Calculated properties

[ωB97M-V//ωB97X-D3(BJ)] gas-phase dissociation GaMe3(NCMe)⁺ → GaMe2(NCMe)⁺ + CH3, NCMe: acetonitrile (remark: not checked against measurements): reaction energy for dissociation at 0 K = 0.40 eV
[r²SCAN-D4//ωB97X-D3(BJ)] the gas-phase dissociative electron attachment e⁻ + ZrHCl2 → ZrCl2⁻ + H (remark: not checked against measurements): thermochemical onset at 0 K = 1.67 eV
[HSE06 hybrid DFT] Al-doped HfO2/SiO2 dielectric stack on the (001) surface of silicon, Si atom (bonded to 1 H at 1.48 Å, 1 O at 1.64 Å and 2 Si at 2.33 Å; 0.6 Å into the Si from the Si/SiO2 interface at the channel's upper face) in a stack (remark: one small model of the interface): IAO-derived net atomic charge q(Si) in the ground state = 0.69 e
[RPBE//r²SCAN+rVV10] a rearranged form of bare monoclinic HfO2(001), after adsorbing 0.9 HCl per nm², 1.05 nm² cell: ΔE_vac vs. the unmodified surface (referenced to the potential deep in the slab) = -0.27 eV
[HSE06 on r²SCAN geometries] amorphous In-Ga-Zn oxide (In:Ga:Zn = 5:1:6), In atom (bonded to 5 O; 3.61 Å from the defect) at an O vacancy holding one H (charge +1; as H on metal; the missing O was bonded to 1 In and 3 Zn; nearest metals Zn at 1.8 Å, In at 2.1 Å, Zn at 2.4 Å, Zn at 2.4 Å and In at 3.6 Å) (remark: such values missed their lab check, which had only other elements; a learned potential made the glass): C_Q (e²qQ/h) of ¹¹⁵In = -93 MHz
[r2SCAN meta-GGA] amorphous InGaZnO4 (cooled at 270 K/ps), O atom (bonded to 1 In, 1 Ga and 2 Zn; 3.86 Å from the defect) at interstitial H (charge -1; as H on metal; nearest metals Zn at 1.6 Å, In at 1.8 Å, Ga at 2.5 Å, Zn at 3.0 Å and In at 3.2 Å) (remark: such values missed their lab check; a learned potential made the glass; usually not the lowest form at this charge): C_Q(¹⁷O) = -2.16 MHz, η_Q = 0.70
[r2SCAN meta-GGA] F-43m SiGe containing 2.2×10²⁰ cm⁻³ of Ga_Si defects (0.926% of Si sites), ordered alloy, periodic dopants in charge state q = 0, undoped lattice parameters from r2SCAN, w/o SOC (remark: the same calculation in HSE06 missed its lab check): calculated carrier-induced bandgap shift at matched hole density (undoped host, uniform neutralising background) = 0.005 eV, hole optical effective mass (undoped host, same hole concentration, jellium background) = 0.288 m₀, unscreened ħω_p (undoped host, same hole concentration in jellium) = 1.02 eV
[ωB97M-V/C-PCM//B3LYP-D4] aqueous-phase rupture of the Zr–N linkage in ZrF3-NHZr(OH)3, a molecular model of surface-oxidised zirconium nitride, by water alone, hydrolysis in pure H₂O, 3 explicit waters in addition to the reactants (remark: this method missed its lab check; includes the metal's uptake of water; the metal may hold too few waters; forms with a further bridge, which can be much lower, were left out): free energy of the pre-reaction complex with respect to the isolated reactants at 25 °C = -222.4 kJ mol⁻¹, Gibbs free energy of activation for Zr–N bond cleavage at 25 °C relative to the separated reactants = -121.5 kJ mol⁻¹, G(product complex) − G(separated reactants) at 25 °C = -249.3 kJ mol⁻¹
[transition-state theory on HSE06-D3(BJ)//r²SCAN+rVV10] a-TiO2 with a surface OH coverage of 4.1 per nm², HfCl4 adsorbed on a full inhibitor layer of pyridine (bound by pyridine + H* → C5H6N*; 1.4 per nm²), supercell area of 1.46 nm² (remark: not checked against measurements; one patch of a glass that a learned potential made; the reference layer relaxed to a lower form; with estimated vibrations): k_B T² d ln k_des/dT for molecular desorption at 250 °C = 1.73 eV, base-10 logarithm of the rate constant for desorption of the intact molecule in s⁻¹ at 150 °C = -2.8, base-10 logarithm of the rate constant for desorption of the intact molecule in s⁻¹ at 250 °C = 1.1, base-10 logarithm of the rate constant for desorption of the intact molecule in s⁻¹ at 350 °C = 3.8
[r2SCAN meta-GGA] P_Ni at the Σ5 (210)[001] STGB of CsCl-type NiAl, energetically preferred site, 0.73 nm² of boundary area per solute atom: d_min(P-Ni) at the P solute = 2.18 angstrom, d_min(P-Al) at the P solute = 2.46 angstrom, net Bader charge of the P solute = -1.66 e, P solute Voronoi volume = 12.4 Å3
[rev-vdW-DF2] W(CH2)(CH3)/W(110): q_Bader(ads) = -0.89 e, change in work function due to adsorption of one adsorbate per 1.14 nm² = -0.79 eV, highest unscaled harmonic adsorbate frequency ω_max = 2962 cm-1
[LAK] PdP3 (palladium triphosphide) in Im-3, cell and coordinates from the r²SCAN meta-GGA: ⟨v_F⟩ = 3.09 ×10⁵ m/s